Task: estimate the PBE+D3(BJ) result for a (11-20) slab of MgCdZn2S4 (P3m1) (3.9 Å thick film).
Answer: electron affinity (EA) 3.23 eV